Compound	Space group	System	Theory	Remark	Result
Co2Si	P63/mmc	-	SCAN	-	electronic DOS in a window of about ±0.2 eV centered on the Fermi energy 0.705 states/eV per atom
Hf6CoSe2	P-62m	+0.8% uniaxial strain along [1-100]	rVV10	-	electronic DOS in a window of about ±0.2 eV centered on the Fermi energy 0.567 states/eV per atom; E(ε) − E(0) 0.558 meV/atom; uniaxial normal stress (compression negative) 1.145 GPa
Hf-Nb-Ga compound Hf₂NbGa	Cmcm, no. 63	in the unit cell of Hf₂NbAl	DFT (LDA)	-	electronic DOS in a window of about ±0.2 eV centered on the Fermi energy 0.862 states/eV per atom
Pd2CuIn	Fm-3m	-	TPSS	-	electronic DOS in a window of about ±0.2 eV centered on the Fermi energy 0.407 states/eV per atom; Fermi velocity averaged over the Fermi surface 8.036 10⁵ m/s
W-Co-Zn compound WCo₂Zn	P4/mmm, no. 123	(001) plane strained biaxially by -2.4%	HISS+SOC	-	electronic DOS in a window of about ±0.2 eV centered on the Fermi energy 0.404 states/eV per atom; Fermi velocity averaged over the Fermi surface 6.664 10⁵ m/s
LaZn₂GeC	Cmcm, no. 63	(001) biaxial strain, ε∥ = +1.6%, ε⊥ = 0	WC	-	electronic DOS in a window of about ±0.2 eV centered on the Fermi energy 0.420 states/eV per atom
Sc-Pt-Ga compound Sc₅Pt₄Ga	P4/mmm, no. 123	-	DFT (LDA)	doubtful	electronic DOS in a window of about ±0.2 eV centered on the Fermi energy 0.610 states/eV per atom
Ti3VC4	Cmmm	-	OFR2	-	electronic DOS in a window of about ±0.2 eV centered on the Fermi energy 0.321 states/eV per atom
Fe-Pt-Ni compound Fe₅Pt₄Ni	P4/mmm, no. 123	-1.5% axial strain in the [001] direction	DFT-PBEsol	-	electronic DOS in a window of about ±0.2 eV centered on the Fermi energy 0.724 states/eV per atom; spin polarisation near the Fermi level -42.38 %; maximum local spin moment 2.870 μB; uniaxial normal stress (compression negative) -3.474 GPa
lanthanum nickel antimonide (LaNiSb₂)	P4/nmm, no. 129	-	rMS-RPBEl	-	electronic DOS in a window of about ±0.2 eV centered on the Fermi energy 0.607 states/eV per atom
titanium zirconium oxide (Ti₂Zr₂O)	P4/mmm, no. 123	in the unit cell of Hf₂Zr₂O	DFT (r2SCAN)	-	electronic DOS in a window of about ±0.2 eV centered on the Fermi energy 0.869 states/eV per atom; G_VRH 60.12 GPa; E_VRH 148.8 GPa; elastic modulus C11 179.5 GPa; elastic modulus C12 68.12 GPa; elastic modulus C13 66.78 GPa
RbPrSe2	R-3m	+2.4% biaxial strain in the (10-10) plane, other dimensions held	DFT-PBEsol	doubtful: the cells may be in different spin or electronic states, so their differences needn't come from the stated change	electronic DOS in a window of about ±0.2 eV centered on the Fermi energy 1.609 states/eV per atom; Fermi velocity averaged over the Fermi surface 0.465 10⁵ m/s; E(ε) − E(0) -6.487 meV/atom
U-Cu-Sn compound UCuSn	P6₃/mmc, no. 194	-	LDA (VWN)	-	electronic DOS in a window of about ±0.2 eV centered on the Fermi energy 1.445 states/eV per atom; spin polarisation near the Fermi level 38.36 %; maximum local spin moment 1.933 μB
Ag-Pb compound Ag₈Pb	I4/mmm, no. 139	-	WC	doubtful	electronic DOS in a window of about ±0.2 eV centered on the Fermi energy 0.233 states/eV per atom
tin molybdenum sulfide (SnMoS₄)	P2/m, no. 10	-	SOGGA	-	electronic DOS in a window of about ±0.2 eV centered on the Fermi energy 0.413 states/eV per atom
Mo₂GaC MAX phase	-	[11̄00], [112̄0] shear strain component = +4.5%	DFT-PBEsol	-	electronic DOS in a window of about ±0.2 eV centered on the Fermi energy 0.577 states/eV per atom; E(ε) − E(0) 8.945 meV/atom; τ_shear 4.831 GPa